Computed values

Formula, Symmetry, Method, Remark, Formation energy [eV per atom]
Be2NiPdO6, R3, RPA@r²SCAN, -, -1.34
SnSi5, P2/c, TPSS, doubtful: it includes the strain energy of another functional's geometry, 0.10
ordered In0.5Al1.5O3, C2/m, LDA, doubtful: it includes the strain energy of another functional's geometry, -2.91
Sb5AlN3As3, P3m1, r²SCAN+D3(BJ), doubtful: it includes the strain energy of another functional's geometry, 0.29